{"compound": "rhombohedral Rh2S3(0001) surface", "space_group": "R-3c", "system": "10.6 Å film", "method": "LAK", "E_vac − E_CBM [eV]": 4.81}
{"compound": "CrSiTe3", "space_group": "R-3", "system": "sheet, 1 layer", "method": "rVV10", "ionization potential (IP) [eV]": 5.11}
{"compound": "trigonal WMoSSe3", "space_group": "P3m1", "system": "P-on-Se substitution (PSe) (site 3 of 3), under -2% of biaxial strain in the (0001) plane, 1 in 12", "method": "r2SCAN+rVV10", "calculated largest energy gap near the Fermi level [eV]": 0.621, "calculated highest occupied to lowest unoccupied eigenvalue gap [eV]": 0.000}
{"compound": "trigonal In3Al5N8", "space_group": "P3m1", "system": "neutral vacant N site (VN) (site 1 of 8), 48-atom cell", "method": "DFT (PBEsol)", "average nearest-neighbor outward relaxation at the defect site [angstrom]": 0.044, "largest displacement of a host atom [angstrom]": 0.323}
{"compound": "Sc2AlGaO6", "space_group": "R3", "method": "PW91", "remark": "doubtful: it includes the strain energy of another functional's geometry", "formation energy per atom [eV per atom]": -2.98}
{"compound": "triclinic Os2Ru2GeSn3", "space_group": "P1", "method": "MACE-MPA-0 (machine-learned potential)", "shear modulus (VRH average) [GPa]": 75.80, "Young's modulus (Voigt–Reuss–Hill average) [GPa]": 196.5, "frequency of the highest optical mode at Γ in the computed cell [cm^-1]": 231.8, "mixing enthalpy with respect to R3 Ru4GeSn3 and R3 Os4GeSn3 [meV atom⁻¹]": -7.355, "Poisson's ratio ν_H in the Hill approximation": 0.296, "v_L (polycrystal) [km/s]": 4.562}
{"compound": "monoclinic Na5MgAg2O4", "space_group": "C2", "system": "close pair", "method": "r2SCAN meta-GGA", "remark": "doubtful: it includes the strain energy of another functional's geometry", "pair association energy (negative favors association) [eV]": -0.361}
{"compound": "tetragonal WMoSi4(110) surface", "space_group": "P4/mmm", "system": "6.8 Å film", "method": "DFT (PBEsol)", "nearest-neighbor distance averaged over all atoms [angstrom]": 2.544, "film thickness measured between the outermost atomic centers [angstrom]": 4.608, "closest atom–atom distance [angstrom]": 2.508}
{"compound": "monoclinic Cd4S2SeTe(010) surface", "space_group": "Cm", "system": "4.3 Å film", "method": "HSE06@PBE", "calculated bandgap [eV]": 3.07}
{"compound": "Ag2Al3", "space_group": "C2/m", "system": "(001) surface, 15.0 Å film", "method": "r2SCAN meta-GGA", "vacuum work function [eV]": 4.36}
{"compound": "NaLuS2", "space_group": "R-3m", "system": "(11-20) surface, 5.7 Å film", "method": "PBE+D3", "remark": "doubtful: it includes the strain energy of another functional's geometry", "surface energy γ [J m-2]": 1.27}
{"compound": "chalcopyrite CuGaSe2", "space_group": "I-42d", "system": "(110) surface, 4.0 Å film", "method": "DFT (PBE)", "E_vac − E_CBM [eV]": 3.77, "measured": "CuGaSe2 (I-42d): electron affinity = 4 eV"}
{"compound": "rhombohedral InGaSe2", "space_group": "R3m", "system": "neutral In interstitial (In_i), under -1.6% of biaxial strain in the (0001) plane (on the ordered crystal's own axes), 28-atom cell", "method": "PBE+D3(BJ)", "largest displacement of a host atom [angstrom]": 0.319}
{"compound": "hexagonal InTe", "space_group": "P-6m2", "system": "ultrathin sheet, 1 layer", "method": "DFT (PBEsol)", "ionization potential (IP) [eV]": 5.50}
{"compound": "CdHgSSe", "space_group": "R3m", "system": "(11-20) surface, 6.5 Å film", "method": "PET-OMat-S (machine-learned potential)", "surface energy γ [J m-2]": 0.24}
{"compound": "hexagonal VGe2(0001) surface", "space_group": "P6222", "system": "10.9 Å film", "method": "DFT (PBEsol)", "density of states within about 0.2 eV of the Fermi energy [states/eV per atom]": 0.775, "spin polarization near E_F [%]": 5.49, "maximum site-projected spin moment [μB]": 1.226}